DFT results

Rb3NbSeTe3 (R3m), +2.4% biaxial strain in the (0001) plane
functional: DFT (r2SCAN)
perpendicular strain ε⊥ along the (0001) normal: -1.462 %

InScSb₂S₆ (R3m), -1.5% biaxial strain in the (0001) plane
functional: r2SCAN+rVV10
perpendicular strain ε⊥ along the (0001) normal: 1.201 %